ZnBe<sub>4</sub>C<sub>5</sub>N<sub>10</sub> in P4<sub>2</sub>/mmc; r2SCANh; theoretical energy band gap 3.7 eV
MgNiH3 in Pm-3m; PBEsol; theoretical energy band gap 0.0 eV
InGeAsS in P6<sub>3</sub>mc; HSE06; theoretical energy band gap 1.2 eV
Mg<sub>4</sub>Li<sub>4</sub>Rb<sub>3</sub>H<sub>5</sub>F<sub>10</sub> in Cmmm; HSE06; theoretical energy band gap 7.2 eV
Be<sub>2</sub>GeSiP<sub>4</sub> in I-4; HSE06; theoretical energy band gap 1.6 eV
In6AsP5 in P31m; HSE06; theoretical energy band gap 1.3 eV
Mg<sub>5</sub>BaAs<sub>4</sub> in P-3m1; HSE06; theoretical energy band gap 1.4 eV
BiNi<sub>2</sub>Hf<sub>2</sub>KSb<sub>2</sub> in P3m1; HSE06; theoretical energy band gap 0.1 eV
MgSi<sub>5</sub>P<sub>2</sub> in P-4m2; HSE06; theoretical energy band gap 0.9 eV
Ta<sub>6</sub>Ba<sub>4</sub>O<sub>19</sub> in I23; HSE06; theoretical energy band gap 3.4 eV
ordered AlAs<sub>0.5</sub>P<sub>0.5</sub> in I-42d; HSE06+D3; theoretical energy band gap 2.1 eV
CdO in Fm-3m; HSE06; theoretical energy band gap 0.9 eV; vs experimental value: optical gap = 2.1 eV (mostly optical gaps, may exceed electronic gap)
Os<sub>2</sub>CoAs<sub>4</sub>P<sub>2</sub> in P-1; r2SCAN; theoretical energy band gap 0.7 eV
La3BiO3Se3 in R-3m; HSE06; theoretical energy band gap 1.8 eV
Ta<sub>4</sub>CN<sub>3</sub> in Pm-3m; r2SCAN; theoretical energy band gap 0.0 eV
TiZr<sub>3</sub>Pb<sub>4</sub>O<sub>12</sub> in I4mm; HSE06; theoretical energy band gap 3.3 eV